Simulation summary

When MnCdSe₂ in Cm (+2.25% uniaxial strain along [001]) is calculated with PBE0, the net moment is 0.0 μB/atom.
When NiPtFe₂ in I4/mmm is calculated with PBE, the net moment is 1.6 μB/atom.
We ran PBE on an isolated sheet of Pt₂VS₆ and found that its net moment is 0.1 μB/atom.
We ran LDA on Li2DyIn in Fm-3m and found that its net moment is 1.2 μB/atom.
We ran WC on Pt₃Fe₂ in I4/mmm (on the lattice of Fe2Ni3) and found that its net moment is 1.0 μB/atom.
When SrPbRu2O6 in I-42m (+1% biaxial strain in the (110) plane) is calculated with PBE, the net moment is 0.3 μB/atom.
We ran PBEsol on Sn₄Ir₃Fe in R3 (+2.4% biaxial strain in the (0001) plane) (remark: not the ground state) and found that its net moment is 0.2 μB/atom.
We ran PBEsol on RuMn in Pm3̄m and found that its net moment is 1.5 μB/atom.
When MnCr₃Li₄O₈ in P1̄ is calculated with PBE+U, the net moment is 0.1 μB/atom.
When MnAl₂ in Fm3̄m is calculated with PBEsol, the net moment is 0.9 μB/atom.
We ran PBEsol on NaLiV2Se4 in P2/m (+0.75% uniaxial strain along [001]) and found that its net moment is 0.5 μB/atom.
When CoMnGeO₄ in C2/m is calculated with PBE+U, the net moment is 0.0 μB/atom.
When MnZn in Pm-3m is calculated with LDA, the net moment is 1.3 μB/atom.
We ran r²SCAN on VTiHf₂O₈ in Cm (-2.25% uniaxial strain along [001]) and found that its net moment is 0.1 μB/atom.
We ran PBEsol on MnNF in Pmn21 (+1% uniaxial strain along [001]) and found that its net moment is 0.7 μB/atom.
We ran r²SCAN on rutile vanadium dioxide (+0.8% biaxial strain in the (100) plane) and found that its net moment is 0.3 μB/atom.